Computed values

At the PET-MAD-S 1.6+D3(BJ) (machine-learned potential) level, a germanium-on-indium substitution (next to 1 As and 3 Sb) in ordered In₀.₇₅Al₀.₂₅As₀.₅Sb₀.₅ (space group R3m) (sublattice concentration 1/12) shows an energy of substitution of 0.6 eV.
According to DFT-r2SCAN, a nickel-on-cobalt substitution in TaCoGe (tantalum cobalt germanide) (space group F4̄3m) (sublattice concentration 1/8) has an energy of substitution of 0.8 eV.